Computed values

At the r2SCAN level, triclinic Na6IrO6(O2) (P-1, triclinic) shows a net magnetization of 0.07 Bohr magnetons per atom.
According to r2SCAN+rVV10, orthorhombic Cs2Li2NbTe4 (C222, orthorhombic) has a net magnetization of 0.11 Bohr magnetons per atom.
According to r2SCAN+U, monoclinic CsCeP4O12 (P21, monoclinic) has a net magnetization of 0.06 Bohr magnetons per atom.
At the r2SCAN+rVV10 level, tetragonal Ba4AlP4 (P42/nmc, tetragonal) shows a net magnetization of 0.10 Bohr magnetons per atom.
At the r2SCAN+rVV10 level, monoclinic GaCrSe3 (P21/m, monoclinic) shows a net magnetization of 0.00 Bohr magnetons per atom.
At the r2SCAN level, rhombohedral ScHf (R-3m, rhombohedral) shows a net magnetization of 0.00 Bohr magnetons per atom.
According to r2SCAN+U, tetragonal Li2NpF8 (I4/mmm, tetragonal) has a net magnetization of 0.09 Bohr magnetons per atom.
According to r2SCAN+U, Mn2OF2 (C2/c) has a net magnetization of 0.00 Bohr magnetons per atom.
At the r2SCAN+U level, trigonal NaNiRhCl6 (P-31c, trigonal) shows a net magnetization of 0.22 Bohr magnetons per atom.
At the r2SCAN+U level, Rb3Cu2PdF9 (C2) shows a net magnetization of 0.00 Bohr magnetons per atom.
At the r2SCAN+rVV10 level, monoclinic K2BaPaTe4 (P2/m, monoclinic) shows a net magnetization of 0.00 Bohr magnetons per atom.
According to r2SCAN+U, Pu2TeF4 (R-3m) has a net magnetization of 0.00 Bohr magnetons per atom.